Computed values

With r2SCAN+D3(BJ), we obtain for the (1 0 0) surface of AgO$_{2}$Rb in #15 (13.1 Å slab) a surface energy per unit area of 0.56 J m-2. With HSE, we obtain for Au$_{2}$MgSc$_{3}$ in #123 a calculated energy band gap of 0.00 eV. Calculations on Ag$_{2}$Au in #139 with LDA yield a DOS within ~0.4 eV of E$_{F}$ of 0.274 states/eV per atom. Calculations on the (311) surface of VPt3 in Pm-3m (4.7 Å film) with HSE yield a calculated energy band gap of 0.00 eV. With r²SCAN, we obtain for a Cr atom occupying a Fe lattice site (next to 8 Fe) in D03 triiron aluminide (1/24 substitution) (remark: doubtful) a cell parameter a of 5.786 angstrom, a mean distance between the dopant and its 8 nearest neighbours of 2.509 angstrom and a relative variation of the volume per atom of 0.003 %. Calculations on the (1 0 0) surface of Co$_{2}$Ni in #139 (4.9 Å slab) with PBEsol+DMFT yield a largest persistent d-electron local moment in the paramagnet of 1.491 μB, a largest instantaneous d-shell magnetic moment of 1.828 μB and a mass enhancement m*/m of 4.016. With GGA-PBEsol, we obtain for MoIr3Co2 in P-1 a total magnetic moment per atom of 0.32 μB per atom. With HSE, we obtain for the (110) surface of IrNi3 in P4/mmm (11.0 Å film) a calculated energy band gap of 0.00 eV. Calculations on a neutral Ru monovacancy in Rh$_{2}$Ru in #139 (Ru-rich environment, 27 atoms per supercell) with optB86b-vdW (remark: doubtful: it includes the strain energy of another functional's geometry) yield a defect formation enthalpy ΔH$_{f}$ of 2.38 eV. With LDA, we obtain for neutral antisite Cu on the Sn sublattice (site 1 of 2) in Ag$_{2}$Cu$_{3}$NiSn$_{2}$ in #25 (32-atom supercell, referenced to the pure elements) (remark: doubtful: it includes the strain energy of another functional's geometry) a defect formation enthalpy ΔH$_{f}$ of 1.05 eV. Calculations on Co$_{4}$CuNi$_{2}$Pt$_{3}$ in #8 with PET-OMat-S (machine-learned potential) yield a formation enthalpy of -0.02 eV/atom. Calculations on AlGeO$_{3}$ in #162 with vdW-DF (remark: doubtful: it includes the strain energy of another functional's geometry) yield a formation enthalpy of -2.23 eV/atom. With r²SCAN, we obtain for the (0 1 0) surface of S$_{6}$Sn$_{5}$ in #12 (11.2 Å slab) an electron affinity (EA) of 4.34 eV. With BEEF-vdW, we obtain for ordered AlAs$_{0.75}$Sb$_{0.25}$ in #24 a calculated largest spacing between adjacent energy levels near the Fermi level of 1.458 eV and a calculated ε(lowest unoccupied) − ε(highest occupied) of 1.458 eV. Calculations on an In atom occupying a Sn lattice site in AuSb$_{2}$Sn in #122 (1/8 substitution) with r2SCAN+SOC (remark: doubtful: it includes the strain energy of another functional's geometry) yield a substitution energy E$_{sub}$ of -0.06 eV. With SevenNet-0 (machine-learned potential), we obtain for Pd3AgCu4In4 in P3m1 a cell volume per atom of 16.4 A^3/atom.